Simulation summary

When interstitial Cl in ZrB2 (P6/mmm) (most stable site, Cl next to 2 B) is calculated with DFT-r2SCAN, the shortest Cl-B interatomic distance is 1.67 Å and the Cl offset from the nearest ideal B position is 1.07 Å.